At the vdW-DF3-opt2 level, LaSe2 (Immm) (+0.75% (010) biaxial strain) shows an E_strained − E_unstrained of 0.780 meV atom⁻¹ and a mean in-plane stress (negative in compression) of 0.621 GPa.
According to DFT-r2SCAN, ScInGa2N4 (R-3m) (+1.2% biaxial strain in the (0001) plane) has an E_strained − E_unstrained of 4.587 meV atom⁻¹ and a mean in-plane stress (negative in compression) of 5.774 GPa.